Computed values

Compound  Symmetry  Case  Theory  Remark  Result
In5GaPAs5  P3m1  +1.5% biaxial strain in the (0001) plane, other dimensions held  PBEsol  -  strain energy per atom 5.056 meV per atom; average in-plane stress (tensile positive) 1.981 GPa
SnGeO<sub>3</sub>  No. 12  +1.5% biaxial strain parallel to (001)  PET-OMat-S+D3(BJ) (machine-learned potential)  -  strain energy per atom 3.511 meV per atom; average in-plane stress (tensile positive) 2.771 GPa
TaNbVN<sub>3</sub>  No. 156  +3.6% biaxial strain parallel to (0001)  SevenNet-0 (machine-learned potential)  -  strain energy per atom 53.02 meV per atom; average in-plane stress (tensile positive) 20.53 GPa
LaYAl<sub>2</sub>S<sub>6</sub>  No. 155  +2.4% biaxial strain parallel to (0001), zero out-of-plane strain  PBEsol  -  strain energy per atom 15.06 meV per atom; average in-plane stress (tensile positive) 5.020 GPa
cesium manganese iodide (CsMnI<sub>3</sub>)  No. 194  -3.6% biaxial strain parallel to (0001), zero out-of-plane strain  CHGNet 0.3.0 (machine-learned potential)  -  strain energy per atom 7.500 meV per atom; average in-plane stress (tensile positive) -0.897 GPa
MnFeNi<sub>6</sub>  No. 123  +1.5% biaxial strain parallel to (100), zero out-of-plane strain  MEAM (force field)  -  strain energy per atom 6.068 meV per atom; average in-plane stress (tensile positive) 5.541 GPa
GeBi<sub>2</sub>Sb<sub>2</sub>Se<sub>7</sub>  No. 156  -0.5% biaxial strain parallel to (0001)  LDA  -  strain energy per atom 0.424 meV per atom; average in-plane stress (tensile positive) -0.526 GPa
ordered Cd<sub>0.5</sub>Zn<sub>0.5</sub>S  No. 115  -1% biaxial strain parallel to (110)  RPBE  -  strain energy per atom 0.880 meV per atom; average in-plane stress (tensile positive) -0.560 GPa
Ti<sub>3</sub>Co<sub>3</sub>Ge<sub>2</sub>Si  No. 174  -1% biaxial strain parallel to (0001)  PET-MAD-S 1.6 (machine-learned potential)  -  strain energy per atom 2.157 meV per atom; average in-plane stress (tensile positive) -2.632 GPa
TiNbO4  Pmma  -2.25% uniaxial strain along [010]  r2SCAN  -  strain energy per atom 1.478 meV per atom; uniaxial stress σ (positive in tension) -1.187 GPa
SnSi4C5  R3m  -1.6% uniaxial strain along [1-100]  PET-OMat-S (machine-learned potential)  -  strain energy per atom 3.528 meV per atom; uniaxial stress σ (positive in tension) -6.047 GPa
Sn<sub>2</sub>Mo<sub>2</sub>N<sub>5</sub>F<sub>5</sub>  No. 6  shear strain of +0.75% between the [001] and [010] directions  PET-MAD-S 1.6 (machine-learned potential)  doubtful: the cells may differ in a second way, such as a distortion that only some of them made, so their differences needn't come from the stated change  strain energy per atom -35.99 meV per atom; shear stress component 0.116 GPa